orthorhombic PtGeSe in Pca2_1, temperature: 300, carriers: electrons, doping: 19; AMSET in r2SCAN with spin-orbit coupling; electron mobility at 300 K (AMSET): 866 cm2/V·s; AMSET thermopower at n = 10¹⁹ cm⁻³ and T = 300 K: -182 uV/K
orthorhombic BaCaSi in Pnma, temperature: 300, carriers: electrons, doping: 19; AMSET in r2SCAN with spin-orbit coupling; electron mobility at 300 K (AMSET): 114 cm2/V·s; AMSET thermopower at n = 10¹⁹ cm⁻³ and T = 300 K: -164 uV/K; maximum n-type power factor at 300 K (AMSET): 7.4 μW/(cm K²)
tetragonal ordered InSb0.5P0.5 in I-42d, temperature: 300, bands: hse06, carriers: electrons, doping: 19; AMSET (r2SCAN's bands fitted to HSE06's, with spin-orbit coupling); electron mobility at 300 K (AMSET): 7066 cm2/V·s; AMSET-calculated n-type mobility at 300 K along the axis with the second-highest mobility: 6720 cm2/V·s; relative contribution of polar optical phonons to electron scattering in the pure crystal at 300 K: 94 %; electron POP scattering rate at 300 K (undoped crystal): 4.4 per ps; AMSET-calculated mobility at 300 K for an electron concentration of 10¹⁹ cm⁻³: 1924 cm2/V·s; electrical conductivity at an electron concentration of 10¹⁹ cm⁻³ and 300 K (AMSET): 3082 S/cm